compound  case  method  remark  infrared intensity (per cell, field normal to the surface) [km/mol]
low-cristobalite SiO$_{2}$(101) (single-silanol coverage: 4.9 nm⁻²)  band of the antisymmetric Si-O stretch of O bonded to two Si (one mode per cell) at the reacting site before the step O-SiMe3* + SiH(NMe2)3 → O-SiH(NMe2)2* + SiMe3(NMe2) (earlier: SiMe3(NMe2) binds at O-H and loses NMe2 as HNMe2), cell area 1.6 nm²  DFT-PBEsol  not checked against measurements  300